Calculated properties

Calculations on a (110) slab of Al2SbBi (about 9 Å thick) with HISS yield an electron affinity of 3.90 eV. With SevenNet-0 (machine-learned potential), we obtain for a neutral vacancy on the copper sublattice (VCu) (next to 4 Cu, 4 Ga and 4 Pd) in Pd3Cu3Ga2 intermetallic in Pmmm (32-atom cell, from the pure elements) a defect formation energy of 0.42 eV. With DFT (r2SCAN), we obtain for La2PdNi3Ga4 intermetallic in P-4m2 a lattice constant a of 4.272 Å and a lattice constant c of 9.790 Å. With HISS, we obtain for the (100) surface of BaMg2AgZn in I4mm (4.6 Å film) (remark: doubtful: it includes the strain energy of another functional's geometry) a surface energy of 0.64 J/m². Calculations on MgZr3Co4 intermetallic in C2/m with MACE-MPA-0 (machine-learned potential) yield a volume of 15.6 Å³ per atom. With DFT-PBEsol, we obtain for ordered Sn0.125Ge0.75Si0.125 in R3m a density of states within about 0.4 eV of the Fermi level of 0.059 states/eV per atom. With MACE-MPA-0 (machine-learned potential), we obtain for Fe5Si (iron silicide) in P-3m1 a volume of 11.4 Å³ per atom. With DFT (r2SCAN), we obtain for the (110) face of Ag4SnSb (silver tin antimonide) in P4/mmm (7.8 Å film) a calculated band gap of 0.00 eV.